Simulation summary

compound	space group	case	theory	remark	calculated E_gap [eV]
(110) AgZr2Hf surface	P4/mmm, no. 123	6.7 Å slab	r2SCAN	-	0.0
(010) Ta4CN surface	C2/m, no. 12	9.3 Å slab	HISS	-	0.0
(010) Sn2Te5 surface	C2/m, no. 12	6.4 Å slab	PBEsol	doubtful: the gap is so narrow that the bands may be crossed or inverted	0.0
Co3FeGe	Cmcm, no. 63	-	MS-B86bl	-	0.0